Compound & Symmetry & System & Method & Remark & Isotropic part of the ²⁹Si hyperfine tensor [MHz] & ²⁹Si anisotropic HFCC A$_{aniso}$ (A∥ = A$_{iso}$ + 2A_aniso) [MHz] \\
\hline
Si & - & substitutional Mg dopant, charge 0, spin 1, about C3v symmetry, nucleus: Si with 4 Si at 2.35 to 2.36 Å, 3.69 Å from the atom with the most spin, mean of 6 alike & DD-PBE0 on HSE06 geometries & the isotropic part lacks core polarization & -6.40 & -2.29 \\
4H-SiC & P6$_{3}$mc & complex of a C vacancy and H in an interstitial position, 4H polytype, charge 0, spin 1/2, on the quasi-cubic site of C, about Cs symmetry, nucleus: Si with 4 C at 1.87 to 1.90 Å, 3.02 Å from the atom with the most spin, mean of 2 alike & PBEsol on HSE06 geometries & the isotropic part lacks core polarization & -16.0 & -1.58 \\
β-Si3N4 & P63/m & C on Si's site next to P on Si's site, charge 0, spin 1/2, about C1 symmetry, nucleus: Si with 4 N at 1.72 to 1.74 Å, 2.52 Å from the atom with the most spin & DD-PBE0 on HSE06 geometries & the isotropic part lacks core polarization & -70.9 & -3.85 \\
alpha-quartz SiO2 & P3221 & Al on Si's site next to Al on Si's site, charge -1, spin 1/2, about C1 symmetry, nucleus: Si with 4 O at 1.58 to 1.62 Å, 3.92 Å from the atom with the most spin & HSE & the isotropic part lacks core polarization & 1.00 & -0.40 \\
sinoite (Si$_{2}$N$_{2}$O) & - & complex of a substitutional F impurity at the O site and a N vacancy, charge +1, spin 1/2, about C1 symmetry, nucleus: Si with 1 O at 1.60 Å and 2 N at 1.70 to 1.73 Å, 3.2 Å from the atom with the most spin & PBEsol on HSE06 geometries & this charge is never the stable one; the isotropic part lacks core polarization & -344 & -26.2 \\